Computed values

Crystal  Symmetry  Functional  Calculated E$_g$ (direct) [eV]  Calculated band gap in the presence of spin-orbit coupling [eV]  Calculated direct band gap with SOC [eV]
C$_4$H$_{16}$I$_4$N$_2$O$_2$Sn  P2$_1$/c  HSE06 hybrid DFT  1.56  1.29  1.29